Calculated properties

Sn2GeSiO8 in Pm, -1.5% biaxial strain in the (001) plane; SevenNet-l3i5 (machine-learned potential); strain energy: 4.496 meV atom⁻¹; ⟨σ_∥⟩ (tension positive): -4.529 GPa
GaAlAs2 in P3m1, -1.6% biaxial strain in the (0001) plane; PET-OMat-S (machine-learned potential); strain energy: 5.865 meV atom⁻¹; ⟨σ_∥⟩ (tension positive): -2.545 GPa
Ga2AlP3 in I-4m2, +0.5% uniaxial strain along [100]; MACE-MPA-0 (machine-learned potential); strain energy: 0.184 meV atom⁻¹; σ_uniaxial (tensile > 0): 0.567 GPa
Sc2GaAlN4 in P3m1, -0.8% biaxial strain in the (0001) plane; GGA-PBEsol; strain energy: 1.300 meV atom⁻¹; ⟨σ_∥⟩ (tension positive): -2.097 GPa
MnNi3F8 in P2/m, -1.6% biaxial strain in the (001) plane; PET-OMat-S (machine-learned potential); strain energy: 2.240 meV atom⁻¹; ⟨σ_∥⟩ (tension positive): -1.830 GPa
NaYbS2 in R-3m, -2% uniaxial strain along [0001]; LAK (remark: 4f levels left out); strain energy: 1.759 meV atom⁻¹; σ_uniaxial (tensile > 0): -1.311 GPa
Cs2YAsSe in P-6m2, +2% biaxial strain in the (0001) plane, other dimensions held; SevenNet-l3i5+D3(BJ) (machine-learned potential); strain energy: 7.872 meV atom⁻¹; ⟨σ_∥⟩ (tension positive): 1.347 GPa
WCu in R-3m, -2.25% biaxial strain in the (0001) plane; SevenNet-0 (machine-learned potential); strain energy: 56.42 meV atom⁻¹; ⟨σ_∥⟩ (tension positive): -29.21 GPa
ZrTa2Si6 in C222, -2.4% biaxial strain in the (010) plane, other dimensions held; r²SCAN (remark: doubtful); strain energy: 27.76 meV atom⁻¹
antiperovskite Sc3InN in Pm-3m, -1.5% biaxial strain in the (001) plane; PET-MAD-S 1.6 (machine-learned potential); strain energy: 4.772 meV atom⁻¹; ⟨σ_∥⟩ (tension positive): -3.058 GPa
MnS in P6_3/mmc, -3.6% uniaxial strain along [0001], other dimensions held; PET-OMat-S (machine-learned potential); strain energy: 7.093 meV atom⁻¹; σ_uniaxial (tensile > 0): -5.245 GPa
Sc5Al2N7 in R-3m, +4.5% uniaxial strain along [11-20], other dimensions held; GGA-PBE; strain energy: 25.13 meV atom⁻¹; σ_uniaxial (tensile > 0): 16.38 GPa
Sc4InN5 in C2/m, +1.6% biaxial strain in the (001) plane, other dimensions held; GGA-PBE (remark: doubtful); strain energy: 8.038 meV atom⁻¹
Mg2ZnO3 in P-3m1, -0.5% uniaxial strain along [0001]; GGA-PBEsol; strain energy: 0.247 meV atom⁻¹; σ_uniaxial (tensile > 0): -1.449 GPa
MnFe2Co2Ni7 in Amm2, -3.6% biaxial strain in the (001) plane, other dimensions held; SevenNet-0 (machine-learned potential); strain energy: 34.55 meV atom⁻¹; ⟨σ_∥⟩ (tension positive): -15.84 GPa
SiC3 in P-4m2, +1.5% biaxial strain in the (001) plane; Tersoff (force field); strain energy: 51.87 meV atom⁻¹; ⟨σ_∥⟩ (tension positive): 43.06 GPa
Sc4AlN5 in R-3m, +3.6% shear strain between [11-20] and [1-100]; SevenNet-0+D3(BJ) (machine-learned potential); strain energy: 4.635 meV atom⁻¹; σ_shear: 3.932 GPa
zinc-blende CdO, +1.5% biaxial strain in the (001) plane; LAK (remark: doubtful: the differences between the cells may be largely numerical noise or rounding); strain energy: 1.816 meV atom⁻¹
Sc3InN4 in R-3m, +1.6% biaxial strain in the (0001) plane, other dimensions held; PET-MAD-S 1.6 (machine-learned potential); strain energy: 8.876 meV atom⁻¹; ⟨σ_∥⟩ (tension positive): 7.383 GPa
WMoN2 in P-3m1, +1.5% uniaxial strain along [0001], other dimensions held; GGA-PBE (remark: doubtful); strain energy: 5.269 meV atom⁻¹
wurtzite GaAs in P6_3mc, +0.75% biaxial strain in the (0001) plane; GFN1-xTB (tight binding); strain energy: 1.020 meV atom⁻¹; ⟨σ_∥⟩ (tension positive): 0.909 GPa
CuAu-I ordered InGaAs2, +0.75% biaxial strain in the (001) plane; PBE+D3(BJ); strain energy: 0.776 meV atom⁻¹; ⟨σ_∥⟩ (tension positive): 0.630 GPa
TiO2 in P3_121, +1% biaxial strain in the (0001) plane; PET-OMAD-S+D3(BJ) (machine-learned potential); strain energy: 0.103 meV atom⁻¹; ⟨σ_∥⟩ (tension positive): 0.112 GPa
TaWAl10 in P312, +1.2% uniaxial strain along [11-20]; EAM (force field); strain energy: 0.408 meV atom⁻¹; σ_uniaxial (tensile > 0): 0.665 GPa
MoCrO6 in Amm2, +1.2% biaxial strain in the (001) plane; PET-OMAD-S (machine-learned potential); strain energy: 2.166 meV atom⁻¹; ⟨σ_∥⟩ (tension positive): 2.150 GPa
Fe3Co6InAl2 in Immm, -3.6% biaxial strain in the (001) plane; GGA-PBEsol (remark: doubtful); strain energy: 43.45 meV atom⁻¹
InAlPSb in R3m, +1% biaxial strain in the (0001) plane; LDA; strain energy: 2.149 meV atom⁻¹; ⟨σ_∥⟩ (tension positive): 1.287 GPa
Sb4Se3SI4 in Pm, -1% uniaxial strain along [100]; PBE+D3(BJ); strain energy: 0.290 meV atom⁻¹; σ_uniaxial (tensile > 0): -0.291 GPa
CuPt-ordered Ga2PAs, -2% uniaxial strain along [11-20]; GGA-PBE; strain energy: 3.506 meV atom⁻¹; σ_uniaxial (tensile > 0): -2.461 GPa
GeSi2N4 in Cc, -3% uniaxial strain along [001], other dimensions held; GFN1-xTB (tight binding); strain energy: 10.88 meV atom⁻¹; σ_uniaxial (tensile > 0): -10.91 GPa
cubic CsSnI3, -2.4% biaxial strain in the (111) plane; GGA-PBEsol (remark: doubtful); strain energy: 3.469 meV atom⁻¹
rock-salt TiN in Fm-3m, +1.5% uniaxial strain along [001]; MEAM (force field); strain energy: 3.880 meV atom⁻¹; σ_uniaxial (tensile > 0): 8.525 GPa